Calculated properties

amorphous-like RuO2 layer on Ru(0001) with 3.8 surface OH per nm² (modelling Ru's native oxide), bis(ethylcyclopentadienyl)ruthenium adsorbed on a full inhibitor layer of butanethiol (bound by BuSH + OH* → C4H9S* + H2O; 3.8 per nm²), less one molecule per cell,, surface cell area 1.57 nm²; r2SCAN+rVV10 (remark: not checked against measurements; its electronic state is in doubt; one patch of a glass that a learned potential made; the reference layer relaxed to a lower form); molecular adsorption energy (negative if bound) -0.91 eV
amorphous HfO2 film surface with an areal OH density of 6.7/nm², tetrakis(dimethylamido)hafnium adsorbed on a full inhibitor layer of (3-aminopropyl)triethoxysilane (bound by APTES + H* → SiC7H18NO2* + C2H6O; 1.7 per nm²), less one molecule per cell,, surface cell area 1.19 nm²; HSE06-D3(BJ)//r2SCAN+rVV10 (remark: not checked against measurements; one patch of a glass that a learned potential made; the reference layer relaxed to a lower form); molecular adsorption energy (negative if bound) -1.51 eV
dried a-SiO2 with strained, exposed Si sites and 1.4 free OH/nm², bis(ethylcyclopentadienyl)ruthenium adsorbed on a full inhibitor layer of butanethiol (bound by BuSH → C4H9S* + H*; 0.7 per nm²), surface cell area 1.45 nm²; ωB97M-V//r2SCAN+rVV10 (remark: not checked against measurements; one patch of a glass that a learned potential made; the slab has a lower form); molecular adsorption energy (negative if bound) -1.07 eV
clean Pt(111), MoO2Cl2 adsorbed on a full inhibitor layer of butylphosphonic acid (bound by BuPO3H2 → PC4H10O3* + ½ H2; 4.8 per nm²), less one molecule per cell,, surface cell area 1.67 nm²; optB88-vdW//r2SCAN+rVV10 (remark: not checked against measurements; includes a rearrangement of the surface; the reference layer relaxed to a lower form); molecular adsorption energy (negative if bound) -1.83 eV